Calculated properties

| formula | space group | theory | result |
|---|---|---|---|
| PdZr2Sc | I4/mmm | r²SCAN | colour CIELAB (L*) 81; colour CIELAB (a*) 1; colour CIELAB (b*) 5; colour CIELAB (C*) 6 |
| C10H20N2NiS4 | P21/c | r²SCAN+rVV10 | electron mass (at 29° from the normal to the bc plane) 10 m_e; electron mass (along b) 22 m_e |
| Gd2YN3 | P-3m1 | r²SCAN | permittivity at 633 nm (ε1) 7.4; permittivity at 633 nm (ε2) 5.4 |
| Ca2BiNiO6 | P21/m | r²SCAN+U | sizes of spin moments (with spin-orbit coupling, Ni) 1.30 μB; net spin moment (with spin-orbit coupling) 1.00 μB per formula unit |
| La3TiAs5 | P63/mcm | r²SCAN | unscreened plasma energy of free electrons 3.27 eV; least unscreened plasma energy over polarisations 1.81 eV; lowest plasmon 10.64 eV; sunlight absorbed by an opaque piece 53 %; daylight through a 10 nm film 29 %; width of hyperbolic range 0.00 eV |
| ScPS | Pnma | r²SCAN | interband ε2 (3 eV) 13; interband ε2 (5 eV) 13 |
| Hf6FeSi2 | P-62m | r²SCAN | field gradient Vzz (Fe) 4.57 ×10²¹ V/m²; field gradient's asymmetry (Fe) 0.00; field gradient Vzz (Si) 1.64 ×10²¹ V/m²; field gradient's asymmetry (Si) 0.00 |
| Sc2Si9B36C | Cm | r²SCAN | nearest neighbours (B–C) 1.61 Å; nearest neighbours (B–B) 1.68 Å; nearest neighbours (Si–C) 1.82 Å; nearest neighbours (Si–B) 1.93 Å; nearest neighbours (Si–Si) 2.35 Å; nearest neighbours (Sc–B) 2.70 Å |
| KYbMo2O8 | Pbcn | r²SCAN shifted to the HSE06 gap | refractive index at 589 nm (along a) 1.85; refractive index at 589 nm (along b) 1.85; refractive index at 589 nm (along c) 1.84 |
| NiVZr2 | P4/mmm | r²SCAN | wavelength (dip in reflectance) 460 nm; reflectance (dip in reflectance) 45 % |
| CeNpN3 | Pnma | r²SCAN | mean Bader charge (Ce) 1.99 e; mean Bader charge (Np) 2.32 e; mean Bader charge (N) -1.44 e |
| C14H13AuCl2N4O2 | P-1 | r²SCAN+rVV10 | volume 10.2 Å³ per atom |
| BaMgAgSb2 | I-4m2 | r²SCAN+rVV10 | states at Fermi level with spin-orbit coupling 0.33 per eV per atom |
| SnCu5Ni6 | Cmmm | r²SCAN | magnetic moment 0.04 μB per atom |
| Y2NiIn2Sn4 | Cmmm | r²SCAN | electrons per atom (filled shells, In 5p) 2.0; band centre from the Fermi level (filled shells, In 5p) -3.29 eV; electrons per atom (filled shells, Sn 5s) 1.4; band centre from the Fermi level (filled shells, Sn 5s) -7.26 eV; electrons per atom (filled shells, Sn 5p) 2.7; band centre from the Fermi level (filled shells, Sn 5p) -2.67 eV |
| Zn2Ni9Mo | P4/mmm | r²SCAN | volume 11.2 Å³ per atom |